MS2 run on GaAlPAs (P3m1), (11-20) surface, 3.9 Å film finished: calculated VBM–CBM gap = 2.22 eV